According to r²SCAN+rVV10, Na4Ho3YSe8 (space group No. 166) (remark: 4f levels left out) has a calculated bandgap energy of 2.19 eV.

At the DFT-r2SCAN level, LaYAl4 (space group F-43m) shows a calculated bandgap energy of 0.00 eV.

At the DFT-HSE06 level, SrZn2F6 (space group No. 12) shows a calculated bandgap energy of 6.93 eV.

At the DFT-HSE06 level, C6H12PON3 (space group R3m) shows a calculated bandgap energy of 5.44 eV.

According to DFT-HSE06, TlCaScCl6 (space group No. 163) has a calculated bandgap energy of 4.45 eV.

At the DFT-HSE06 level, Bi6GeSe10 (space group R-3m) shows a calculated bandgap energy of 0.84 eV.

According to DFT-r2SCAN, Li3CuNb4O12 (space group No. 1) has a calculated bandgap energy of 1.43 eV.

According to DFT-HSE06, C16H10F4I2N6O2 (space group No. 2) has a calculated bandgap energy of 3.54 eV.